Simulation summary

formula; symmetry; system; functional; electron affinity [eV]
orthorhombic La₂CuO₄(110) surface; -; La termination above O, from the bulk band edges; r2SCAN; 2.17
Na3Ca2BiO6; Fddd; (010) surface, ending in O over Na3Ca2BiO4, from the bulk band edges; HSE06; 2.59
RbLiO; Pnma; (102) surface, ending in Li over Rb, from the bulk band edges; HSE06; -0.35
GeAs2O7; P-1; (110) surface, ending in half a plane of O over As, from the bulk band edges; HSE06; 6.07